With PBEsol, we obtain for the band of the O-C stretch of CH3 bonded to O (mixed with the Hf-O stretch of O bonded to C and Hf; the highest in wavenumber of 3 such; one mode per cell) at the reacting site before the step O-Hf(OMe)3* + H2O → O-Hf(OH)(OMe)2* + MeOH (earlier: Hf(OMe)4 monomer binds at O-H and loses OMe as MeOH) on (101) surface of α-cristobalite SiO2 with 4.9 Q³ silanols/nm² (1.6 nm² surface cell) (remark: not checked against measurements; rough, from few k-points) an infrared intensity per cell, sum of the two in-plane polarizations of 150 km/mol.